| Crystal | Space group | Case | Functional | Total magnetic moment per atom [μ_B/atom] |
|---|---|---|---|---|
| PtNi5 | Cmmm | +2% uniaxial strain along [001] | BLYP | 0.60 |